Computed values

O* on Rh(111) with 6.0 pre-adsorbed CH₃C* per nm², periodic surface cell of 1.01 square nanometres
functional: optB88-vdW//rev-vdW-DF2
remark: the same calculation in rev-vdW-DF2 missed its lab check on clean surfaces
formation energy (reference species: H₂O(g), H₂(g)): 0.43 eV
ΔΔE_ads vs. clean surface (positive = weaker binding): 0.27 eV

nitrogen incorporated in place of oxygen in an amorphous InGaZnO₄ network quenched at 3 kelvin per picosecond, O site coordinated by one Ga (1.88 Å), two Zn (2.02, 2.10 Å) and one In (2.29 Å) in the pristine host, Fermi level at CBM, relative to ½N₂ and ½O₂
functional: HISS
remark: a learned potential made the glass; not checked against measurements, and a related check on crystals missed; a single hole may be bound too weakly; one site in one model
formation energy of the defect in the 0 charge state: 4.68 eV

MoO(OH) adsorbed on Mo(111)
functional: optB88-vdW//rev-vdW-DF2
remark: the same calculation in rev-vdW-DF2 missed its lab check
formation energy, ΔE_form, using solid Mo, H₂O gas and H₂ gas as references: -3.11 eV

interstitial N₂ in a-InGaZnO with In:Ga:Zn = 4:1:1, site: beside a void, form at q = 0: N₂ molecule, metal bonds: none on either N, EC − EF = 0 eV, reference: N₂(g)
functional: HSE06 (relaxed in HSE06)
remark: a learned potential made the glass; not checked against measurements; without dispersion; one site in one model
formation energy of the defect in the 0 charge state: 1.85 eV